{"formula": "gas-phase ion-pair formation e⁻ + GeCl(OEt) → Ge(OEt)⁺ + Cl⁻ + e⁻", "xc": "ωB97M-V//ωB97X-D3(BJ)", "remark": "not checked against measurements", "thermodynamic threshold (T = 0 K) [eV]": 7.05}
{"formula": "the gas-phase dissociative ionization e⁻ + SiF3(OSiH3) → SiF3 + SiH3O⁺ (rearranged) + 2 e⁻", "xc": "r²SCAN-D4//ωB97X-D3(BJ)", "remark": "not checked against measurements", "thermodynamic threshold (T = 0 K) [eV]": 12.25}
{"formula": "gas-phase ion-pair formation e⁻ + AlCl2(StBu) → AlCl(StBu)⁺ (rearranged) + Cl⁻ + e⁻", "xc": "ωB97M-V//ωB97X-D3(BJ)", "remark": "not checked against measurements", "thermodynamic threshold (T = 0 K) [eV]": 7.98}
{"formula": "gas-phase ion-pair dissociation e⁻ + SiF4(NH3) → SiF3(NH3)⁺ + F⁻ + e⁻", "xc": "ωB97M-V//ωB97X-D3(BJ)", "remark": "not checked against measurements", "thermodynamic threshold (T = 0 K) [eV]": 8.97}
{"formula": "dissociative electron attachment to gas-phase SnF2Cl yielding F⁻ and SnFCl", "xc": "B2GP-PLYP-D3(BJ)//ωB97X-D3(BJ)", "remark": "not checked against measurements", "thermodynamic threshold (T = 0 K) [eV]": -0.71}
{"formula": "capture of a free electron by vapor-phase Mo(C6H6)(CO)2 with dissociation to Mo(C6H6)(CO)⁻ + CO", "xc": "B2GP-PLYP-D3(BJ)//ωB97X-D3(BJ)", "remark": "not checked against measurements", "thermodynamic threshold (T = 0 K) [eV]": 1.36}
{"formula": "gas-phase dissociative electron attachment e⁻ + Mg(iPr-amd) → Mg + iPr-amd⁻", "case": "iPr-amd: N,N'-diisopropylacetamidinato", "xc": "r²SCAN-D4//ωB97X-D3(BJ)", "remark": "not checked against measurements", "thermodynamic threshold (T = 0 K) [eV]": 0.85}
{"formula": "gas-phase dissociative ionization e⁻ + AgCl(CNMe) → AgCl⁺ + CNMe + 2 e⁻", "case": "CNMe: methyl isocyanide", "xc": "r²SCAN-D4//ωB97X-D3(BJ)", "remark": "not checked against measurements", "thermodynamic threshold (T = 0 K) [eV]": 11.83}